Relaxed structures from a DFT study of interstitial Ge at the 30° Shockley partial in Si (Fd-3m)

They can include metastable forms and reference structures, such as a clean host or a free molecule. Learned potentials proposed many of the starting structures, and made any amorphous part.

The defect in the dipole's cell (GeSi576), relaxed in r2SCAN:
577
Lattice="20.5541 -18.8822 0.9265 19.5229 18.8822 -0.7957 0 0 15.3992" pbc="T T T"
Si 11.988 6.64 -0.264
Si 12.002 9.017 -0.301
Si 27.566 9.829 -0.271
Si 25.377 6.682 -0.191
Si 25.36 9.029 -0.19
Si 14.244 9.791 -0.178
Si 16.549 3.529 -0.088
Si 16.501 5.884 -0.146
Si 23.169 5.888 -0.135
Si 18.725 6.667 -0.124
Si 18.709 9.023 -0.129
Si 20.932 9.808 -0.131
Si 14.281 12.154 -0.141
Si 20.943 12.165 -0.094
Si 16.518 12.948 -0.09
Si 23.161 12.953 -0.128
Si 23.199 15.309 -0.057
Si 16.611 15.306 0.014
Si 18.838 16.107 0.013
Si 12.376 -0.411 0.138
Si 14.548 0.387 0.063
Si 25.721 -2.736 0.245
Si 12.42 -2.778 0.263
Si 28.096 -6.672 0.417
Si 10.288 -6.033 0.433
Si 10.283 -3.725 0.436
Si 8.048 -6.723 0.554
Si 30.383 -6.012 0.597
Si 5.88 -2.77 0.674
Si 30.651 -3.707 0.759
Si 5.951 -0.39 0.852
Si 3.787 0.412 0.947
Si 32.788 -2.786 1.082
Si 39.554 -0.404 1.079
Si 37.362 0.402 1.137
Si 4.062 2.766 1.166
Si 6.331 3.529 1.246
Si 32.845 -0.407 1.324
Si 6.376 5.893 1.322
Si 33.116 3.606 1.431
Si 33.132 5.945 1.474
Si 8.626 6.64 1.525
Si 30.91 2.862 1.623
Si 28.699 6.718 1.591
Si 28.687 9.056 1.622
Si 10.904 9.774 1.63
Si 9.183 -0.623 1.717
Si 10.947 2.693 1.682
Si 26.545 3.544 1.748
Si 13.138 5.873 1.69
Si 26.503 5.898 1.715
Si 24.251 9.807 1.745
Si 28.864 -0.403 1.843
Si 24.346 2.747 1.828
Si 13.172 3.512 1.763
Si 19.84 5.882 1.809
Si 15.37 6.658 1.767
Si 22.056 6.668 1.792
Si 15.366 9.017 1.76
Si 22.037 9.02 1.789
Si 17.595 9.805 1.797
Si 17.618 12.164 1.838
Si 24.254 12.155 1.779
Si 19.845 12.954 1.844
Si 24.472 0.393 1.905
Si 17.676 2.743 1.858
Si 19.892 3.528 1.856
Si 19.911 15.31 1.932
Si 22.128 16.112 1.898
Si 15.592 -0.401 2.037
Si 22.266 -0.398 1.955
Si 11.243 0.367 2.035
Si 17.796 0.39 1.994
Si 17.962 -16.112 2.101
Si 20.188 -15.317 2.082
Si 20.165 -3.536 2.105
Si 15.72 -2.754 2.123
Si 22.378 -2.751 2.107
Si 20.238 -12.96 2.151
Si 15.819 -12.158 2.203
Si 22.468 -12.177 2.168
Si 15.819 -9.81 2.227
Si 22.486 -9.818 2.195
Si 18.035 -9.027 2.191
Si 24.72 -9.04 2.243
Si 18.012 -6.674 2.176
Si 24.709 -6.677 2.216
Si 13.569 -5.906 2.24
Si 20.229 -5.89 2.165
Si 13.523 -3.553 2.189
Si 26.929 -3.533 2.176
Si 30.906 0.601 2.243
Si 11.386 -9.064 2.343
Si 26.944 -5.893 2.302
Si 9.168 -2.882 2.328
Si 29.172 -2.727 2.27
Si 29.208 -9.862 2.414
Si 11.374 -6.727 2.368
Si 31.502 -6.752 2.548
Si 6.942 -5.952 2.499
Si 6.96 -3.614 2.55
Si 33.743 -5.943 2.719
Si 7.255 0.366 2.701
Si 33.919 -3.59 2.921
Si 36.128 -2.778 2.906
Si 2.718 -0.402 2.867
Si 0.528 0.402 2.924
Si 36.307 -0.412 3.068
Si 34.141 0.389 3.152
Si 7.475 2.706 3.154
Si 34.204 2.768 3.311
Si 32.026 6.716 3.416
Si 9.745 3.429 3.54
Si 29.793 3.71 3.511
Si 9.753 5.819 3.486
Si 29.786 6.021 3.525
Si 11.996 6.62 3.602
Si 25.39 6.679 3.648
Si 12.013 8.989 3.577
Si 27.58 9.815 3.574
Si 14.314 2.734 3.729
Si 27.656 2.755 3.664
Si 16.494 5.879 3.707
Si 23.18 5.885 3.709
Si 18.718 6.666 3.727
Si 18.708 9.023 3.723
Si 25.367 9.029 3.654
Si 14.247 9.789 3.684
Si 20.93 9.81 3.719
Si 14.279 12.154 3.727
Si 23.168 12.96 3.72
Si 27.708 0.379 3.75
Si 21.022 2.744 3.786
Si 16.54 3.522 3.764
Si 23.23 3.531 3.751
Si 20.948 12.167 3.757
Si 16.516 12.945 3.776
Si 23.221 15.315 3.795
Si 18.951 -0.396 3.907
Si 25.529 -0.401 3.87
Si 14.432 0.385 3.944
Si 21.154 0.391 3.877
Si 16.617 15.302 3.897
Si 18.835 16.106 3.886
Si 21.274 -16.112 4.002
Si 23.517 -15.319 4.025
Si 16.841 -3.541 4.046
Si 23.532 -3.541 4.04
Si 19.046 -2.75 4.017
Si 12.221 -0.429 4.045
Si 16.886 -15.31 4.05
Si 16.917 -12.955 4.111
Si 23.575 -12.96 4.097
Si 19.137 -12.17 4.085
Si 19.145 -9.814 4.112
Si 21.369 -9.032 4.116
Si 21.349 -6.675 4.097
Si 16.9 -5.893 4.101
Si 23.576 -5.896 4.124
Si 12.411 -2.774 4.119
Si 25.759 -2.748 4.066
Si 25.818 -12.186 4.163
Si 12.506 -9.835 4.239
Si 25.845 -9.818 4.183
Si 14.711 -9.03 4.161
Si 14.69 -6.681 4.152
Si 28.087 -9.041 4.305
Si 28.101 -6.661 4.255
Si 10.244 -5.913 4.289
Si 10.223 -3.553 4.298
Si 30.371 -3.454 4.282
Si 8.045 -6.722 4.404
Si 30.344 -5.848 4.371
Si 5.922 -2.788 4.521
Si 6.131 -0.427 4.641
Si 32.66 -2.744 4.727
Si 30.939 0.607 4.696
Si 3.924 0.395 4.753
Si 32.992 -0.402 5.04
Si 39.504 -0.404 4.976
Si 37.314 0.401 5.045
Si 4.082 2.759 5.007
Si 6.345 3.522 5.08
Si 6.385 5.89 5.163
Si 30.93 2.863 5.346
Si 33.132 3.615 5.251
Si 33.138 5.952 5.319
Si 8.631 6.646 5.369
Si 10.879 9.839 5.45
Si 10.92 2.678 5.548
Si 28.693 6.728 5.483
Si 28.685 9.063 5.492
Si 28.976 -0.36 5.63
Si 13.159 3.49 5.624
Si 26.539 3.547 5.587
Si 13.132 5.853 5.554
Si 26.497 5.902 5.564
Si 15.365 6.649 5.623
Si 22.057 6.668 5.633
Si 15.365 9.01 5.615
Si 22.038 9.02 5.635
Si 24.249 9.811 5.585
Si 24.25 12.156 5.628
Si 17.679 2.743 5.702
Si 24.341 2.748 5.681
Si 19.892 3.53 5.698
Si 19.842 5.883 5.653
Si 17.595 9.8 5.652
Si 17.62 12.159 5.694
Si 19.848 12.952 5.696
Si 22.138 16.111 5.748
Si 15.624 -0.403 5.838
Si 22.244 -0.4 5.829
Si 17.818 0.391 5.809
Si 24.442 0.393 5.792
Si 19.916 15.309 5.789
Si 20.184 -15.315 5.942
Si 20.172 -3.536 5.949
Si 22.389 -2.752 5.943
Si 17.957 -16.111 5.963
Si 20.236 -12.957 6.005
Si 15.825 -12.153 6.049
Si 22.466 -12.171 6.022
Si 22.487 -9.811 6.046
Si 18.037 -9.025 6.041
Si 18.012 -6.672 6.028
Si 20.229 -5.89 6.015
Si 13.526 -3.557 6.036
Si 26.922 -3.508 6.036
Si 15.72 -2.756 5.96
Si 11.086 0.347 5.987
Si 15.821 -9.805 6.077
Si 24.721 -9.031 6.094
Si 24.716 -6.667 6.065
Si 13.573 -5.908 6.081
Si 26.951 -5.876 6.143
Si 29.16 -2.687 6.108
Si 11.386 -9.065 6.167
Si 11.377 -6.73 6.168
Si 29.204 -9.853 6.259
Si 31.451 -6.657 6.347
Si 9.146 -2.872 6.306
Si 6.938 -5.955 6.352
Si 6.948 -3.619 6.429
Si 33.698 -5.903 6.556
Si 33.739 -3.534 6.682
Si 36.004 -2.766 6.721
Si 2.782 -0.401 6.668
Si 0.59 0.402 6.739
Si 7.09 0.397 6.655
Si 36.158 -0.399 6.95
Si 9.14 -0.62 6.963
Si 33.949 0.421 7.049
Si 7.447 2.726 7.024
Si 34.157 2.785 7.164
Si 29.843 3.563 7.34
Si 9.745 5.83 7.337
Si 32.027 6.724 7.263
Si 9.731 3.442 7.395
Si 29.826 5.92 7.363
Si 11.983 6.649 7.441
Si 11.992 9.032 7.403
Si 27.566 9.832 7.423
Si 27.65 2.786 7.508
Si 25.369 6.698 7.481
Si 25.356 9.04 7.495
Si 14.234 9.808 7.521
Si 27.833 0.438 7.558
Si 14.332 2.728 7.577
Si 21.008 2.745 7.632
Si 16.55 3.525 7.612
Si 23.214 3.537 7.595
Si 16.504 5.879 7.556
Si 23.167 5.89 7.557
Si 18.727 6.664 7.577
Si 18.713 9.02 7.574
Si 20.935 9.806 7.569
Si 14.255 12.177 7.558
Si 20.947 12.162 7.609
Si 16.497 12.955 7.614
Si 23.164 12.952 7.573
Si 23.21 15.307 7.649
Si 25.624 -0.386 7.694
Si 21.101 0.392 7.727
Si 16.54 15.315 7.716
Si 18.793 16.108 7.716
Si 21.29 -16.112 7.847
Si 12.377 -0.412 7.838
Si 18.901 -0.398 7.762
Si 14.55 0.383 7.764
Si 16.86 -15.316 7.904
Si 23.529 -15.32 7.867
Si 23.581 -12.961 7.941
Si 19.13 -12.172 7.937
Si 21.352 -6.673 7.946
Si 16.828 -3.539 7.891
Si 23.52 -3.532 7.888
Si 19.032 -2.751 7.855
Si 25.745 -2.737 7.915
Si 16.907 -12.958 7.963
Si 25.823 -12.19 8.008
Si 19.144 -9.815 7.962
Si 25.845 -9.82 8.031
Si 14.706 -9.03 8.011
Si 21.368 -9.03 7.966
Si 14.68 -6.682 8.004
Si 16.89 -5.891 7.951
Si 23.578 -5.889 7.971
Si 12.421 -2.779 7.963
Si 12.492 -9.814 8.088
Si 28.088 -6.654 8.103
Si 10.289 -6.033 8.132
Si 10.285 -3.725 8.136
Si 30.326 -3.427 8.12
Si 28.084 -9.037 8.153
Si 30.32 -5.824 8.225
Si 8.049 -6.721 8.251
Si 5.889 -2.77 8.378
Si 32.591 -2.716 8.602
Si 5.954 -0.389 8.554
Si 3.791 0.413 8.65
Si 39.549 -0.406 8.782
Si 37.355 0.394 8.841
Si 4.064 2.768 8.867
Si 6.332 3.532 8.946
Si 32.826 -0.367 8.987
Si 6.375 5.897 9.021
Si 33.113 3.622 9.124
Si 33.132 5.958 9.171
Si 8.625 6.648 9.223
Si 30.898 2.907 9.31
Si 28.695 6.733 9.285
Si 28.687 9.067 9.319
Si 10.87 9.846 9.3
Si 9.186 -0.624 9.418
Si 10.949 2.693 9.381
Si 26.507 3.615 9.402
Si 13.138 5.873 9.386
Si 26.484 5.95 9.391
Si 24.255 9.804 9.442
Si 24.332 2.76 9.517
Si 13.173 3.511 9.462
Si 19.843 5.88 9.508
Si 15.37 6.661 9.463
Si 22.059 6.666 9.489
Si 15.363 9.021 9.45
Si 22.041 9.018 9.488
Si 17.593 9.808 9.494
Si 17.611 12.168 9.533
Si 24.258 12.151 9.477
Si 19.841 12.954 9.541
Si 22.242 -0.392 9.641
Si 28.81 -0.314 9.571
Si 24.44 0.403 9.587
Si 17.678 2.74 9.557
Si 19.894 3.526 9.554
Si 19.899 15.312 9.618
Si 22.121 16.11 9.591
Si 15.594 -0.403 9.736
Si 11.246 0.367 9.736
Si 17.797 0.389 9.692
Si 17.96 -16.116 9.802
Si 20.186 -15.318 9.784
Si 20.148 -3.536 9.787
Si 15.723 -2.755 9.821
Si 22.351 -2.746 9.771
Si 20.237 -12.961 9.852
Si 15.821 -12.152 9.901
Si 22.467 -12.176 9.868
Si 15.82 -9.804 9.926
Si 22.484 -9.817 9.895
Si 18.036 -9.025 9.889
Si 24.717 -9.036 9.943
Si 18.012 -6.673 9.874
Si 24.704 -6.673 9.916
Si 13.57 -5.904 9.939
Si 20.227 -5.89 9.861
Si 13.526 -3.552 9.889
Si 26.874 -3.514 9.89
Si 29.085 -2.65 9.923
Si 30.887 0.652 9.904
Si 11.388 -9.06 10.043
Si 26.934 -5.88 9.994
Si 9.174 -2.883 10.029
Si 29.198 -9.852 10.108
Si 11.376 -6.723 10.068
Si 31.437 -6.647 10.199
Si 6.946 -5.954 10.199
Si 6.968 -3.616 10.251
Si 33.688 -5.906 10.404
Si 7.258 0.367 10.401
Si 33.678 -3.545 10.554
Si 35.972 -2.773 10.58
Si 2.717 -0.403 10.566
Si 0.526 0.401 10.622
Si 36.275 -0.418 10.761
Si 34.114 0.396 10.841
Si 7.477 2.707 10.853
Si 34.191 2.774 11.002
Si 32.028 6.724 11.117
Si 9.747 3.432 11.238
Si 29.781 3.745 11.202
Si 9.753 5.823 11.181
Si 29.784 6.048 11.222
Si 11.999 9.018 11.241
Si 27.6 2.896 11.319
Si 11.99 6.64 11.283
Si 27.582 9.814 11.277
Si 27.582 0.574 11.36
Si 14.317 2.733 11.427
Si 16.496 5.879 11.403
Si 23.179 5.889 11.41
Si 18.721 6.664 11.426
Si 25.387 6.687 11.35
Si 18.709 9.022 11.419
Si 25.366 9.034 11.357
Si 14.238 9.8 11.364
Si 20.932 9.808 11.417
Si 14.263 12.167 11.397
Si 23.17 12.954 11.418
Si 21.021 2.745 11.486
Si 16.543 3.522 11.463
Si 23.227 3.536 11.451
Si 20.949 12.166 11.451
Si 16.502 12.953 11.463
Si 16.568 15.313 11.545
Si 23.221 15.312 11.487
Si 18.949 -0.396 11.607
Si 25.478 -0.373 11.554
Si 14.437 0.384 11.644
Si 21.15 0.393 11.577
Si 18.803 16.109 11.554
Si 21.273 -16.113 11.701
Si 16.877 -15.309 11.746
Si 23.515 -15.32 11.725
Si 16.843 -3.54 11.746
Si 23.453 -3.537 11.714
Si 19.048 -2.749 11.714
Si 25.647 -2.735 11.734
Si 12.224 -0.429 11.745
Si 16.914 -12.954 11.809
Si 23.572 -12.961 11.797
Si 19.134 -12.171 11.785
Si 19.142 -9.815 11.812
Si 21.365 -9.033 11.816
Si 21.344 -6.677 11.797
Si 16.902 -5.891 11.801
Si 23.567 -5.893 11.822
Si 12.416 -2.774 11.821
Si 25.815 -12.187 11.863
Si 12.509 -9.828 11.94
Si 25.838 -9.82 11.883
Si 14.713 -9.025 11.861
Si 14.692 -6.677 11.853
Si 28.079 -6.665 11.95
Si 30.249 -3.445 11.893
Si 28.079 -9.045 12.005
Si 10.246 -5.913 11.991
Si 10.227 -3.553 12.001
Si 8.047 -6.723 12.106
Si 30.303 -5.833 12.091
Si 5.922 -2.789 12.216
Si 6.132 -0.428 12.339
Si 30.906 0.635 12.332
Si 3.924 0.394 12.45
Si 32.551 -2.674 12.537
Si 32.946 -0.364 12.74
Si 39.492 -0.404 12.667
Si 37.299 0.4 12.733
Si 4.082 2.757 12.705
Si 6.345 3.52 12.779
Si 33.121 3.607 12.949
Si 6.384 5.888 12.861
Si 30.91 2.873 13.032
Si 33.135 5.946 13.019
Si 8.631 6.642 13.067
Si 10.883 9.823 13.137
Si 28.826 -0.179 13.152
Si 10.921 2.679 13.246
Si 13.129 5.862 13.239
Si 28.694 6.728 13.192
Si 28.687 9.063 13.198
Si 13.158 3.496 13.316
Si 26.528 3.572 13.303
Si 26.492 5.919 13.276
Si 15.364 6.654 13.314
Si 22.06 6.667 13.337
Si 15.361 9.016 13.3
Si 22.038 9.019 13.336
Si 17.593 9.802 13.343
Si 24.251 9.804 13.294
Si 24.25 12.151 13.331
Si 28.706 -2.463 13.354
Si 17.682 2.744 13.403
Si 24.336 2.758 13.385
Si 19.896 3.529 13.403
Si 19.844 5.883 13.355
Si 17.619 12.162 13.378
Si 19.847 12.953 13.386
Si 22.131 16.11 13.431
Si 15.628 -0.402 13.541
Si 22.235 -0.396 13.533
Si 17.823 0.392 13.514
Si 24.428 0.404 13.497
Si 19.906 15.311 13.46
Si 20.178 -15.317 13.639
Si 17.948 -16.113 13.657
Si 20.231 -12.961 13.704
Si 15.821 -12.156 13.748
Si 22.461 -12.175 13.721
Si 22.48 -9.816 13.746
Si 18.035 -9.026 13.742
Si 18.01 -6.673 13.73
Si 20.226 -5.89 13.717
Si 13.532 -3.555 13.738
Si 26.713 -3.555 13.701
Si 20.163 -3.536 13.655
Si 15.727 -2.755 13.664
Si 22.374 -2.749 13.651
Si 11.086 0.348 13.685
Si 15.82 -9.807 13.777
Si 24.713 -9.039 13.795
Si 24.703 -6.676 13.769
Si 13.575 -5.907 13.782
Si 26.944 -5.903 13.849
Si 11.388 -9.065 13.869
Si 11.379 -6.729 13.87
Si 29.204 -9.858 13.955
Si 31.462 -6.681 14.039
Si 9.144 -2.872 14.006
Si 6.937 -5.956 14.053
Si 6.945 -3.62 14.127
Si 33.715 -5.947 14.255
Si 30.738 -2.305 14.34
Ge 33.815 -3.552 14.425
Si 36.086 -2.753 14.428
Si 2.778 -0.402 14.362
Si 0.585 0.4 14.431
Si 7.089 0.396 14.353
Si 36.156 -0.39 14.648
Si 9.139 -0.62 14.661
Si 7.446 2.725 14.723
Si 33.929 0.4 14.763
Si 34.146 2.768 14.867
Si 9.746 5.827 15.035
Si 32.027 6.715 14.965
Si 9.731 3.44 15.094
Si 29.847 3.539 15.052
Si 29.828 5.903 15.069
Si 27.84 0.418 15.244
Si 27.652 2.767 15.211
Si 14.329 2.733 15.274
Si 21.014 2.743 15.339
Si 23.22 3.535 15.307
Si 25.626 -0.386 15.39
Si 21.11 0.389 15.442
Si 21.287 -16.113 15.543
Si 18.908 -0.398 15.47
Si 16.851 -15.324 15.601
Si 23.527 -15.323 15.564
Si 23.579 -12.964 15.64
Si 19.126 -12.176 15.637
Si 21.349 -6.676 15.648
Si 16.834 -3.538 15.599
Si 23.504 -3.533 15.603
Si 19.04 -2.75 15.569
Si 16.903 -12.964 15.662
Si 25.822 -12.196 15.707
Si 19.141 -9.819 15.663
Si 25.845 -9.828 15.731
Si 14.705 -9.033 15.712
Si 21.365 -9.033 15.668
Si 14.68 -6.684 15.705
Si 16.89 -5.892 15.653
Si 23.575 -5.891 15.677
Si 12.492 -9.82 15.79
Si 28.087 -9.052 15.854
